wurtzite-phase Al0.67Sc0.33N(0001) layer between two tungsten (110) contacts held at the same potential, 6 cation planes thick, ordered alloy with zigzag chains of the rarer cation, bcc W strained to fit the film, abrupt single-domain model, at the interface that the polarization points toward by r2SCAN+rVV10 (remark: not checked against measurements) -> interfacial Sc–W contact density (Sc in the film, W in the electrode) 18.1 per nm², minimum Sc(film)–W(electrode) interatomic distance d_min 2.79 angstrom, mean contact distance d(Sc_film–W_electrode) 3.52 angstrom